At the r2SCANh level, K2Li2TiSe4 (C222) shows a median energy of the optical transitions of 6.475 eV.
According to DFT-PBEsol, MgTeO4 (F-43m) has a median energy of the optical transitions of 8.234 eV.
According to GW (G0W0@PBEsol), OsGe (P2₁3) has a median energy of the optical transitions of 3.195 eV.
According to rev-vdW-DF2, Bi7SbO4S8 (I4mm) has a median energy of the optical transitions of 2.840 eV, an energy of mixing from Bi2OS2 and Sb2OS2 in the P4/nmm structure of 0.613 meV/atom and a hole mass (harmonic mean over directions) of 0.548 m_e.